## Ca2Sn in Pnma
r²SCAN results
density: 3.45 g/cm³
energy above competing phases: -64 meV/atom
cohesive energy: 3.24 eV/atom
observed: density = 3.47 g/cm³ (single crystal, 273 K)

## Cs2ClF2 in I4/mcm
r²SCAN results
density: 3.68 g/cm³
energy above competing phases: 101 meV/atom
cohesive energy: 3.13 eV/atom

## FeN in F-43m
r²SCAN results
density: 5.30 g/cm³
energy above competing phases: -106 meV/atom
cohesive energy: 4.88 eV/atom

## BaTcI6 in R-3m
r2SCAN+rVV10 results
density: 5.21 g/cm³
energy above competing phases: 81 meV/atom
cohesive energy: 3.04 eV/atom